DFT results

Calculations on rhombohedral La₂N₇V₃ (space group R3) with a learned potential, on a structure that the potential relaxed and DFT didn't yield a MLIP-relaxed volume (no DFT relaxation) of 14.67 A^3/atom, a ΔE_f with both energy and relaxation from an ML potential instead of DFT of -0.882 eV atom⁻¹ and a ΔE_MLIP vs. competing phases (MLIP-relaxed, not DFT-relaxed) of 290 meV atom⁻¹.
With DFT (r2SCAN), we obtain for trigonal Al₂GdSi₂ (space group P3̄m1) a density ρ of 4.38 g/cm³, an energy relative to competing phases of -11 meV atom⁻¹, a crystal binding energy relative to isolated atoms of 4.52 eV atom⁻¹ and a density of states at the Fermi level of 0.35 per eV per atom.
With DFT (r2SCAN), we obtain for monoclinic HfNi₉Ti₂ (space group C2/m) (spin-unpolarized) a density ρ of 9.42 g/cm³, a crystal binding energy relative to isolated atoms of 5.27 eV atom⁻¹ and a density of states at the Fermi level of 0.231 per eV per atom.
Calculations on La2MgZrO6 (space group Fm-3m) with DFT (r2SCAN) yield a mean atomic volume of 13.0 A^3/atom.
Calculations on tetragonal MnRbTe₂ (space group I4̄m2) with r2SCAN+rVV10 yield a shear modulus μ of 10.4 GPa and a Young's modulus of 27 GPa.
With r2SCAN+U, we obtain for spinel cobalt orthosilicate a density ρ of 5.15 g/cm³ and an energy relative to competing phases of 24 meV atom⁻¹. In the lab, it shows a density of 5.17 g/cm³ (spinel).
With r2SCAN+D4, we obtain for rhombohedral AsGeTe (space group R3m) a magnetic moment per atom of 0.00 Bohr magnetons per atom.
Calculations on Cu2MnTe2 (space group R-3m) with hybrid DFT (HSE06) yield a calculated band-gap energy of 0.69 eV.
Calculations on SrYNI2 (space group C2/m) with r2SCAN+rVV10 yield a density ρ of 4.87 g/cm³, an energy relative to competing phases of 303 meV atom⁻¹ and a crystal binding energy relative to isolated atoms of 4.48 eV atom⁻¹.
Calculations on LaPtSi3 (space group I4mm) with DFT (PBE) yield a density ρ of 7.49 g/cm³, an energy relative to competing phases of -23 meV atom⁻¹, a crystal binding energy relative to isolated atoms of 5.54 eV atom⁻¹ and a density of states at the Fermi level of 0.29 per eV per atom.
Calculations on Cs2CuAuO2 (space group Fmmm) with r2SCAN with spin-orbit coupling yield a bandgap computed using r2SCAN with SOC of 1.39 eV.
With DFT (r2SCAN), we obtain for monoclinic Ca₂P₂Se₆ (space group P2₁/c) an enthalpy of formation of -1.06 eV atom⁻¹.